Simulation summary

When NdScNi4 in F-43m, cubic is calculated with PBEsol, at 300 K with vibrations, the PBEsol volume at 300 K including vibrational effects is 14.55 Å^3/atom.